Simulation summary

With DFT (r2SCAN), we obtain for NdS3Yb in Cmcm, orthorhombic (T/K = 600) a cubic forces at classical thermal displacements percent of harmonic of 26, a four phonon percent of heat carrying phonons scattering of 20 and a tunnelling percent of conductivity of 11.
Calculations on AlIn2P3 in I-4m2, tetragonal (T/K = 600) with DFT (r2SCAN) yield a cubic forces at classical thermal displacements percent of harmonic of 23, a four phonon percent of heat carrying phonons scattering of 20 and a tunnelling percent of conductivity of 1.
Calculations on pyrochlore neodymium stannate (T/K = 300) with DFT (r2SCAN) yield a cubic forces at classical thermal displacements percent of harmonic of 14, a four phonon percent of heat carrying phonons scattering of 9 and a tunnelling percent of conductivity of 7.
Calculations on AlAs2KO7 in P-1, triclinic (T/K = 600) with DFT (r2SCAN) yield a cubic forces at classical thermal displacements percent of harmonic of 20, a four phonon percent of heat carrying phonons scattering of 22 and a tunnelling percent of conductivity of 48.
Calculations on rhombohedral yttrium oxychloride (T/K = 600) with r2SCAN+rVV10 yield a cubic forces at classical thermal displacements percent of harmonic of 21, a four phonon percent of heat carrying phonons scattering of 8 and a tunnelling percent of conductivity of 3.
Calculations on YBiOS2 in P4/nmm (at 300 K) with r2SCAN+rVV10 yield a cubic forces at classical thermal displacements percent of harmonic of 18, a four phonon percent of heat carrying phonons scattering of 7 and a tunnelling percent of conductivity of 6.
With DFT (r2SCAN), we obtain for La2O4Sr in Fd-3m, cubic (T/K = 600) a cubic forces at classical thermal displacements percent of harmonic of 23, a four phonon percent of heat carrying phonons scattering of 9 and a tunnelling percent of conductivity of 11.
Calculations on Gd2W3O12 in C2/c (at 300 K) with DFT (r2SCAN) yield a cubic forces at classical thermal displacements percent of harmonic of 14, a four phonon percent of heat carrying phonons scattering of 6 and a tunnelling percent of conductivity of 21.
Calculations on Co3F8Zn in C222, orthorhombic (T/K = 300) with r2SCAN+U yield a cubic forces at classical thermal displacements percent of harmonic of 23, a four phonon percent of heat carrying phonons scattering of 11 and a tunnelling percent of conductivity of 10.
With DFT (r2SCAN), we obtain for LaS6Y3 in P21/m, monoclinic (T/K = 300) a cubic forces at classical thermal displacements percent of harmonic of 17, a four phonon percent of heat carrying phonons scattering of 4 and a tunnelling percent of conductivity of 7.
With DFT (r2SCAN), we obtain for SrTaO3 in Pnma (at 300 K) a cubic forces at classical thermal displacements percent of harmonic of 14, a four phonon percent of heat carrying phonons scattering of 17 and a tunnelling percent of conductivity of 9.
Calculations on BiS3Sc in R3c, rhombohedral (T/K = 300) with DFT (r2SCAN) yield a cubic forces at classical thermal displacements percent of harmonic of 21, a four phonon percent of heat carrying phonons scattering of 10 and a tunnelling percent of conductivity of 16.
Calculations on ordered In0.5Al0.5CrO3 in R3, rhombohedral (T/K = 300) with r2SCAN+U yield a cubic forces at classical thermal displacements percent of harmonic of 13, a four phonon percent of heat carrying phonons scattering of 2 and a tunnelling percent of conductivity of 1.
Calculations on AlAsSeSi in P3m1, trigonal (T/K = 600) with r2SCAN+rVV10 yield a cubic forces at classical thermal displacements percent of harmonic of 23, a four phonon percent of heat carrying phonons scattering of 17 and a tunnelling percent of conductivity of 0.00.
With r2SCAN+rVV10, we obtain for PS2ScSe2 in P-1, triclinic (T/K = 600) a cubic forces at classical thermal displacements percent of harmonic of 24, a four phonon percent of heat carrying phonons scattering of 12 and a tunnelling percent of conductivity of 15.
Calculations on ordered Sr0.2Ca0.8Se in C2/m, monoclinic (T/K = 300) with r2SCAN+rVV10 yield a cubic forces at classical thermal displacements percent of harmonic of 18, a four phonon percent of heat carrying phonons scattering of 10 and a tunnelling percent of conductivity of 3.